{"compound": "gaseous NFCl", "system": "name: chlorofluoronitrogen", "method": "ωB97M-V//ωB97X-D3(BJ)", "remark": "not checked against measurements; a ground state's spin is unsure; spin-contaminated", "anion VDE (anion is a weakly bound complex of fragments) [eV]": 3.60}
{"compound": "gas-phase fragmentation of the IrOCl2⁻ anion to Cl⁻ and neutral IrOCl", "method": "ωB97M-V//ωB97X-D3(BJ)", "remark": "not checked against measurements", "dissociation energy D_0 [eV]": 2.28}
{"compound": "ruthenium monosilicide", "space_group": "Pm-3m, #221", "system": "Al-for-Ru substitution (Al_Ru)", "method": "PBEsol + defect scattering theory", "remark": "not checked against measurements", "residual resistivity per atomic percent in the dilute limit [μΩ cm per at.%]": 3.62}
{"compound": "intermetallic Li5Sn2", "space_group": "R-3m, #166", "system": "after r2SCAN structural relaxation", "method": "DFT-r2SCAN", "G/A (ballistic) across (0001) [×10¹⁵ S/m²]": 0.289, "G/A (ballistic) across (10-10) [×10¹⁵ S/m²]": 0.315, "G/A (ballistic) across (11-20) [×10¹⁵ S/m²]": 0.309, "G/A (ballistic) across (10-11) [×10¹⁵ S/m²]": 0.317}
{"compound": "otherwise hydrogen-terminated Si(111) surface", "system": "reaction SiHCl3(g) → SiCl3* + H* (dissociative adsorption) at two neighbouring top atoms (bare Si and bare Si), 1.15 nm² slab cell", "method": "r2SCAN+rVV10", "remark": "this method missed its lab check on barriers", "activation energy from the adsorbed state [eV]": 0.21, "apparent activation energy (TS relative to the separated reactants) [eV]": -0.12, "Ea,rev [eV]": 2.46, "overall reaction barrier, maximum energy rise from any state to a subsequent state [eV]": 0.21}
{"compound": "H-covered 2×2 InP(001) surface", "system": "reaction Mg(C5H5)2(g) + H* → MgC5H5* + C5H6(g) (exchange with a surface group; the molecule's C atom bonds to the surface group's H atom, and the rest of the molecule stays on the surface) at a surface P atom, one hydrogen bonded to each dimer, in-plane cell area 1.39 nm²", "method": "HSE06-D3(BJ)//r2SCAN+rVV10", "remark": "not checked against measurements", "pre-reaction adsorption energy, negative when bound [eV]": -1.12, "reaction energy ΔE, separated reactants → separated products [eV]": -0.05, "reaction energy from separated reactants to adsorbed products, before desorption [eV]": -0.59, "desorption energy of the gaseous product [eV]": 0.54}
{"compound": "reaction MoF5(gas) + 5/3 NH3(gas) ⟶ Mo(solid) + 5/6 N2(gas) + 5 HF(gas)", "method": "RPBE//rev-vdW-DF2", "remark": "this method missed its lab check, putting depositions too far uphill", "electronic contribution to the reaction energy [eV]": 2.01, "Gibbs free energy of reaction at 200 °C and 1 bar partial pressure of each gas [eV]": -0.04, "Gibbs free energy of reaction at 300 °C and 1 bar partial pressure of each gas [eV]": -0.43, "Gibbs free energy of reaction at 400 °C and 1 bar partial pressure of each gas [eV]": -0.82}
{"compound": "gas-phase electron-impact dissociative ionization Si(SiH3)3 + e⁻ → SiH3⁺ + Si(SiH3)2 + 2e⁻", "method": "CCSD(T)//ωB97X-D3(BJ)", "remark": "not checked against measurements", "0 K thermochemical threshold energy [eV]": 10.73}
{"compound": "In-Zn-O in the amorphous phase (In:Zn at. ratio 1:3)", "system": "H atom (neighbours Zn at 1.63 Å (which has 3 O), Zn at 1.73 Å (3 O); nearest O at 2.50 and 2.60 Å) at interstitial H (charge -1; as H on metal; nearest metals Zn at 1.6 Å, Zn at 1.7 Å, Zn at 2.6 Å, Zn at 2.6 Å and Zn at 2.8 Å)", "method": "DFT-r2SCAN", "remark": "such values missed their lab check, which had only other elements; a learned potential made the glass; usually not the lowest form at this charge; includes a lasting rearrangement of the glass", "NQCC C_Q for ²H [MHz]": 0.057, "EFG tensor asymmetry": 0.51}
{"compound": "H-transfer step from adsorbed CH3C(O)CHCCHCH to the Ir(111) surface, CH3C(O)CHCCHCH* → CH3C(O)CHCCHC* + H*", "method": "harmonic transition-state theory on RPBE//rev-vdW-DF2", "log10 k_fwd (s⁻¹) at 200 °C": 8.2, "log10 k_fwd (s⁻¹) at 300 °C": 9.1, "log10 k_fwd (s⁻¹) at 400 °C": 9.7, "log10(k_rev/s⁻¹) at 300 °C, per site at unit coverages": 8.8}
{"compound": "N_O in amorphous In-Ga-Zn-O (In:Ga:Zn = 1:1:4)", "system": "per-site values, averaged", "method": "HSE06 (relaxed in HSE06)", "remark": "a learned potential made the glass; not checked against measurements, and a related check on crystals missed", "U_eff [eV]": 0.22}
{"compound": "one Au adatom on free-standing monolayer h-BN with a Stone-Wales defect", "system": "as adsorbed, incident from above", "method": "r2SCAN+rVV10", "remark": "the atom heals the defect", "net Bader charge of Au [e]": -0.32, "Hirshfeld spin population of Au, N↑ − N↓ [Bohr magnetons]": 0.55, "total magnetic moment [Bohr magnetons]": 1, "distance of closest approach between Au and B atoms [Å]": 2.18}
{"compound": "gas-phase ion-pair formation e⁻ + ZnH(NHtBu) → ZnH⁻ + NHtBu⁺ (rearranged) + e⁻", "method": "r2SCAN-D4//ωB97X-D3(BJ)", "remark": "not checked against measurements", "0 K thermochemical threshold energy [eV]": 7.47}
{"compound": "gas-phase dissociative electron attachment e⁻ + SiH(NHtBu) → Si(NHtBu) + H⁻", "method": "CCSD(T)//ωB97X-D3(BJ)", "remark": "not checked against measurements", "0 K thermochemical threshold energy [eV]": 2.50}
{"compound": "gaseous Ni(CO)2(OH2)", "system": "name: aquadicarbonylnickel", "method": "binary-encounter-Bethe (BEB) theory on Hartree-Fock orbitals with an ωB97M-V threshold", "remark": "not checked against measurements; its ionization threshold is unsure; Hartree-Fock's electronic state may differ from DFT's", "total electron-impact ionization cross section at 50 eV [Å²]": 9.12, "total electron-impact ionization cross section at 70 eV [Å²]": 10.5, "total electron-impact ionization cross section at 100 eV [Å²]": 11.0, "total electron-impact ionization cross section at 200 eV [Å²]": 10.1, "total electron-impact ionization cross section at 500 eV [Å²]": 6.76, "total electron-impact ionization cross section at 1000 eV [Å²]": 4.35}
{"compound": "H-transfer step from adsorbed CH2CHCH2 to the Rh(211) surface, CH2CHCH2* → CH2CHCH* + H*", "method": "harmonic transition-state theory on r2SCAN+rVV10//rev-vdW-DF2", "remark": "the same calculation in rev-vdW-DF2 missed its lab check on barriers; the slab's lower magnetic state isn't used", "log10 k_fwd (s⁻¹) at 200 °C": 6.4, "log10 k_fwd (s⁻¹) at 300 °C": 7.4, "log10 k_fwd (s⁻¹) at 400 °C": 8.1, "log10(k_rev/s⁻¹) at 300 °C, per site at unit coverages": 8.2}
{"compound": "amorphous ZrO2", "system": "one N2 molecule, at one cell's lowest site, centred 2.06 Å from the nearest atom of the undisturbed glass, closest contact N to O 2.41 Å", "method": "r2SCAN on r2SCAN+rVV10 geometries", "remark": "not checked against measurements; a learned potential made the glass; bonds of the glass change; for the intact gas, which may also react with the glass", "solution energy E_sol (gas-phase reference, negative = bound) [eV]": 1.46}
{"compound": "amorphous Al2O3 with 7.2 OH per nm²", "system": "inhibitor layer of pinacolborane (bound by HBpin + H* → BC6H12O2* + H2), 1.11 nm² cell", "method": "r2SCAN+rVV10", "remark": "this method missed its lab check on layers' densities and losses; one patch of a glass that a learned potential made; the slab has a lower form", "stepwise reaction energy per added molecule for a coverage increase from 0 to 0.9 molecules/nm² [eV]": -1.74, "stepwise reaction energy per added molecule for a coverage increase from 0.9 to 1.8 molecules/nm² [eV]": -1.78, "stepwise reaction energy per added molecule for a coverage increase from 1.8 to 2.7 molecules/nm² [eV]": -1.53, "stepwise reaction energy per added molecule for a coverage increase from 2.7 to 3.6 molecules/nm² [eV]": -0.74}
{"compound": "gallium(III) antimonide", "space_group": "F-43m, #216", "system": "Bi substituting for Sb at the (110) antiphase boundary, charge state 0", "method": "r2SCAN (VASP)", "remark": "not checked against measurements", "segregation energy at the site closest to the fault plane (negative = bound) [eV]": -0.070}
{"compound": "amorphous SiO2 with 4.1 OH/nm²", "system": "reaction O-[C4H12NSi]* + HfCp2Me2 → O-Hf(C5H5)2Me* + [C4H12NSi]Me (HfCp2Me2 = bis(cyclopentadienyl)dimethylhafnium) at a full inhibitor layer of bis(dimethylamino)dimethylsilane (bound by SiMe2(NMe2)2 + H* → SiC4H12N* + C2H7N; 2.1 per nm²), less one molecule per cell,, 1.45 nm² supercell, gas pressure 10 Pa", "method": "transition-state theory on r2SCAN+rVV10", "remark": "not checked against measurements; a higher saddle may lie on the way; from a constrained structure, not a true saddle; one patch of a glass that a learned potential made; the reference layer relaxed to a lower form; the slab has a lower form; with estimated vibrations", "log10 of the site-normalized net reaction rate in s⁻¹ at 150 °C, with competing channels neglected": -28.4, "log10 of the site-normalized net reaction rate in s⁻¹ at 250 °C, with competing channels neglected": -23.3, "log10 of the site-normalized net reaction rate in s⁻¹ at 350 °C, with competing channels neglected": -19.8}
{"compound": "amorphous In-Ga-Zn oxide (In:Ga:Zn = 4:2:3)", "system": "O atom (of a hydroxyl; neighbours Ga at 1.93 Å (which has 4 O), In at 2.28 Å (6 O); H at 1.010 Å; 1.01 Å from the defect) at interstitial H (charge +1; as a hydroxyl; nearest metals Ga at 2.4 Å, In at 2.7 Å, Ga at 2.8 Å, In at 2.8 Å and In at 2.8 Å), 1 eV broadening, energy scale calibrated to ZnO's measured peak", "method": "r2SCAN with a full core hole", "remark": "such values missed their lab check; a learned potential made the glass", "O K-edge onset energy (σ = 0.25 Mb) [eV]": 533.24, "center of gravity of the O K-edge absorption from 528 to 548 eV [eV]": 539.25, "position of the 1st of 2 absorption peaks at the O K edge [eV]": 534.7, "E_peak (O K-edge XAS, 2nd of 2 peaks) [eV]": 539.2}
{"compound": "gas-phase dissociative electron attachment e⁻ + MgCl(NEt2) → MgCl⁻ + NEt2", "method": "ωB97M-V//ωB97X-D3(BJ)", "remark": "not checked against measurements", "0 K thermochemical threshold energy [eV]": 1.43}
{"compound": "amorphous InGaZnO4", "system": "O vacancy (charge +1; the missing O was bonded to 2 In and 1 Zn; nearest metals In at 1.9 Å, In at 1.9 Å, Zn at 2.9 Å, Zn at 3.4 Å and Ga at 3.6 Å)", "method": "LAK on r2SCAN geometries", "remark": "not checked against measurements; a learned potential made the glass; this form is never the stable one in HSE06", "square root of the second central moment of the full EPR spectrum due to In, Ga and H hyperfine interactions [mT]": 253.8, "standard deviation of the complete electron paramagnetic resonance line shape from hyperfine coupling to all indium, gallium and hydrogen nuclei but the single largest contributor [mT]": 111.9, "spin delocalization (participation ratio, fraction of the ~170-atom cell)": 0.046}
{"compound": "the reaction CH3CH2CH2CH3* → CH3CH2CH2CH2* + H* on Ni/Si-terminated NiSi(010) (axes b < a < c)", "method": "harmonic transition-state theory on rev-vdW-DF2", "remark": "this method missed its lab check on barriers", "log10 k_fwd (s⁻¹) at 200 °C": 0.1, "log10 k_fwd (s⁻¹) at 300 °C": 2.1, "log10 k_fwd (s⁻¹) at 400 °C": 3.5, "log10(k_rev/s⁻¹) at 300 °C, per site at unit coverages": -2.2, "log10 of the reactive uptake coefficient per gas-surface collision at T = 300 °C": -10.1}
{"compound": "hawleyite (cadmium monosulfide)", "system": "O at an interstitial site (O_i), at the chemical-potential limit giving the lowest formation energy, Δμ(O) = -1.89 eV (elemental reference)", "method": "r2SCAN with HSE06 band edges", "remark": "a lower state may be missing; not checked against measurements", "E_form at the VBM (q = +1) [eV]": 1.40, "E_form at the VBM (q = 0) [eV]": 2.10, "E_form at the VBM (q = -1) [eV]": 4.58, "E_form at the VBM (q = -2) [eV]": 6.11, "formation energy ΔEf with the Fermi level at the center of the bandgap [eV]": 2.10}
{"compound": "[Cd(NO3)(H2O)5]⁺(aq)", "system": "distorted pentagonal bipyramidal, singlet, ligand bound by 2 O; ligand, in any protonation state: nitrate", "method": "ωB97M-V/SMD//B3LYP-D4 with no outer waters", "partial charge on Cd from IAO population analysis [e]": 1.60, "q_IAO(NO3 ligand) [e]": -0.90, "mean IAO partial charge on the H₂O ligands [e]": 0.06, "most positive H atomic charge (IAO) [e]": 0.433}
{"compound": "[Ti(C6H11NO4)(OH)2] (solvent: water)", "system": "distorted octahedral, singlet, ligand bound by 1 alcohol O, 1 alcohol OH, 1 amine N and 1 carboxyl O, protonated at coordinated alcohol O; ligand, in any protonation state: bicinate", "method": "B3LYP-D4/C-PCM with no outer waters", "harmonic wavenumber of the highest-frequency mode [cm^-1]": 3799}
{"compound": "the reaction Ru(MeCp)2* → Ru(MeCp)* + (MeCp)* on Ru(0001)", "method": "optB88-vdW//rev-vdW-DF2", "remark": "this method puts whole depositions too far uphill", "reaction energy for separately adsorbed reactants and products [eV]": -2.24}
{"compound": "the gas-phase dissociative ionization e⁻ + NbEtCl4 → NbEtCl3 + Cl⁺ + 2 e⁻", "method": "ωB97M-V//ωB97X-D3(BJ)", "remark": "not checked against measurements", "0 K thermochemical threshold energy [eV]": 16.05}
{"compound": "amorphous HfO2 with 6.7 OH/nm²", "system": "inhibitor layer of hexafluoroacetylacetone (enol) (bound by Hhfac + OH* → C5HO2F6* + H2O), surface cell area 1.19 nm², 0.8 molecules nm⁻²", "method": "r2SCAN+rVV10", "remark": "one patch of a glass that a learned potential made", "highest occupied level of the slab relative to vacuum [eV]": -5.81, "lowest unoccupied eigenvalue of the slab, aligned to the vacuum level [eV]": -3.37}
{"compound": "reaction of adsorbed RhF6 with adsorbed Al to form adsorbed RhF5 and adsorbed AlF on Al/Rh-terminated RhAl(110)", "method": "RPBE//rev-vdW-DF2", "remark": "this method puts whole depositions too far uphill", "reaction energy for separately adsorbed reactants and products [eV]": -4.83}
{"compound": "SiO2 on Si0.75Ge0.25(001) strained to the silicon lattice", "system": "Si dangling bond (backed by two Si and one Ge, a model of the Pb1 centre) near the interface, 1.0 Å into the Si0.75Ge0.25 from interface 1, total charge 0, reaction: Si• + HCl → Si-Cl + H", "method": "r2SCAN + transition-state theory with a kT/h prefactor", "remark": "one path at one site in one model; a route with other bond changes is lower; not checked against measurements", "log10 of the ZPE-corrected forward rate constant in s⁻¹ at 125 °C": -5.2, "log10 of the ZPE-corrected forward rate constant in s⁻¹ at 400 °C": 2.4, "log10 of the ZPE-corrected reverse rate constant in s⁻¹ at 125 °C": 9.1, "log10 of the ZPE-corrected reverse rate constant in s⁻¹ at 400 °C": 10.9}